Computed values

crystal  case  functional  remark  ¹¹⁵In NMR quadrupolar coupling parameter C_Q [MHz]
a-InGaZnO4  In atom (bonded to 6 O; 3.36 Å from the defect) at an O vacancy holding two H (charge 0; as two H on metals; the missing O was bonded to 3 In and 1 Ga; nearest metals Ga at 1.7 Å, In at 2.1 Å, In at 2.3 Å, In at 2.6 Å and Zn at 3.4 Å)  HSE06 on r2SCAN geometries  such values missed their lab check, which had only other elements; a learned potential made the glass  257